Computed values

At the r2SCAN level, monoclinic Y₂Fe₁₇C₂ (space group C2/m) shows a site moments (Y) of -0.17 μB and a site moments (C) of -0.15 μB.